Computed values

Ga5O12Sc3 (1 0 0) surface (space group Ia-3d, no. 230)
functional: r2SCAN
surface energy σ: 1.43 J/m^2